Crystal & Case & Method & Remark & Result \\
\hline
silicon dangling bond with back bonds to two oxygen atoms and one silicon atom near the interface of SiO2 with Si0.75Ge0.25(110) strained to match the silicon lattice & 1.4 Å into the amorphous SiO2 from interface 1, total charge 0, reaction: Si• + HCl → Si-Cl + H & HISS & one path at one site in one model; not checked against measurements & forward barrier 0.77 eV; reverse barrier 0.90 eV; reaction energy (final less initial state) -0.13 eV \\
defect-free O site near the all-amorphous interface of HfO2 on InGaZnO4 & 1.8 Å into the amorphous HfO2 from interface 2, total charge +1, reaction: O-H → H on another O, sought towards the channel's middle & HISS & one path at one site in one model; not checked against measurements & forward barrier 0.89 eV \\
an O vacancy near the interface of Si4O5N2 on Si(001) & 1.9 Å into the amorphous Si4O5N2 from interface 1, total charge 0, reaction: among the atoms of Si-Si + H2O, a step that breaks Si-Si and O-H and forms Si-H and Si-H & DFT-r2SCAN & one path at one site in one model; a more direct path may be much lower; not checked against measurements & forward barrier 0.85 eV; reverse barrier 0.71 eV \\
regular Zn–O bond near the interface between amorphous InGa3Zn2O8 and amorphous HfO2 on top of it & 0.3 Å into the amorphous HfO2 from interface 1, total charge 0, reaction: Zn-O + H2 → Zn-H + H-O & r²SCAN+rVV10 & one path at one site in one model; the bonds that change differ from those named; not checked against measurements & forward barrier 0.06 eV \\
an O vacancy near the interface of amorphous SiO2 on amorphous InGaZnO4 (model 2) & 5.4 Å into the amorphous SiO2 from interface 1, total charge 0, reaction: Si-Si + H2 → Si-H + H-Si & r²SCAN+rVV10 & one path at one site in one model; may include a change elsewhere in the stack; not checked against measurements & forward barrier 2.12 eV; reverse barrier 2.55 eV; reaction energy (final less initial state) -0.43 eV \\
oxygen vacancy near the SiO2/Si(001) interface & 0.0 Å into the Si from interface 1, total charge 0, reaction: Si-Si + H2 → Si-H + H-Si & DFT-r2SCAN & one path at one site in one model; the reactants have a lower arrangement; not checked against measurements & forward barrier 1.40 eV \\
regular O atom near the interface of HfO2/SiO2 on Si(001) & 1.3 Å into the amorphous SiO2 from interface 1, the upper (001) face of Si against SiO2, total charge +1, reaction: H in a bond of the channel → H on the interface's O & DFT-r2SCAN & one path at one site in one model; the reactants have a lower arrangement; not checked against measurements & forward barrier 1.66 eV; reaction energy (final less initial state) 0.32 eV \\
defect-free O site near the all-amorphous interface of HfO2 on In3GaZn2O8 & 0.1 Å into the amorphous HfO2 from interface 2, total charge +1, reaction: O-H → H on another O, sought towards the channel's middle & DFT-HSE06 & one path at one site in one model; an end point may not be fully relaxed; may include a change elsewhere in the stack; not checked against measurements & forward barrier 0.30 eV; reverse barrier 0.85 eV; reaction energy (final less initial state) -0.55 eV \\
near-interface V_N, Si3N4 on the polar faces of GaN & 1.4 Å into the amorphous Si3N4 from interface 2, the N face, (000-1), of GaN against Si3N4, total charge +2, reaction: H in the N vacancy → the vacancy + H on a nearby anion & HISS & one path at one site in one model; not checked against measurements & forward barrier 1.34 eV; reverse barrier 2.95 eV; reaction energy (final less initial state) -1.60 eV \\
a Si dangling bond (backed by two N and one O) near the interface of Si2N2O on Si(001) & 3.5 Å into the amorphous Si2N2O from interface 1, total charge 0, reaction: Si• + H2 → Si-H + H & HISS & one path at one site in one model; not checked against measurements & forward barrier 0.24 eV; reverse barrier 0.15 eV; reaction energy (final less initial state) 0.09 eV \\
a Si dangling bond (backed by three Si) near the interface of Al2O3 on Si(001) & 0.5 Å into the Si from interface 2, the lower (001) face of Si against Al2O3, total charge 0, reaction: Si• + HF → Si-F + H & r²SCAN+rVV10 & one path at one site in one model; the released atom ends up bonded, not free; an end point may not be fully relaxed; more than one step, with one saddle converged; not checked against measurements & forward barrier 0.27 eV \\
O vacancy near the amorphous Al2O3/β-Ga2O3(-201) interface & 1.4 Å into the amorphous Al2O3 from interface 1, total charge +1, reaction: H in the O vacancy → the vacancy + H on a nearby anion & HISS & one path at one site in one model; not checked against measurements & forward barrier 3.04 eV \\